Computed values

hybrid DFT (HSE06) gives LaY7N8 in Fm-3m a HSE06 bulk modulus of 166 GPa, an elastic shear modulus μ at the HSE06 level of 120 GPa and a HSE06 Young's modulus of 289 GPa.
hybrid DFT (HSE06) predicts that Co2O3 in R-3c has a HSE06 bulk modulus of 286 GPa, an elastic shear modulus μ at the HSE06 level of 183 GPa and a HSE06 Young's modulus of 453 GPa.
hybrid DFT (HSE06) gives MgHfS2 in P63/mmc a HSE06 bulk modulus of 115 GPa, an elastic shear modulus μ at the HSE06 level of 73 GPa and a HSE06 Young's modulus of 181 GPa.